Computed values

Cs2Tl2ZnF6 in C2/m / r2SCAN / mn* at 19° to the bc-plane normal: 0.52 m₀ / electron effective mass along b: 0.86 m₀ / electron m* at 19° relative to the c axis: 1.8 m₀